DFT results

In2Al3GaAs4Sb2 in Cm | PBE0+SOC | E_mix (ref. InGa2As2Sb and InAl2As2Sb, both Cm) 0.850 meV/atom